MgSe8Y4Zn (F-43m, No. 216)
functional: GGA-PBEsol
energy of mixing from Y2ZnSe4 and Y2MgSe4 in the Fd-3m structure: 1.995 meV/atom

CdCl4Mg (C2/m, No. 12)
functional: PBE+D3(BJ)
mean spacing of the layers: 5.864 Å